ZnRuHf₂ (space group P4/mmm, no. 123)
functional: PBEsol
remark: doubtful
Fermi velocity averaged over the Fermi surface: 3.580 10⁵ m/s

RhIr (space group Pmmn, no. 59)
functional: r2SCAN+SOC
remark: doubtful
Fermi velocity averaged over the Fermi surface: 4.482 10⁵ m/s

ZrPo (space group P6₃/mmc, no. 194)
functional: BLYP
remark: doubtful
Fermi velocity averaged over the Fermi surface: 3.178 10⁵ m/s

RhRuZrHf (space group F4̄3m, no. 216)
functional: HLE17
remark: doubtful
Fermi velocity averaged over the Fermi surface: 3.867 10⁵ m/s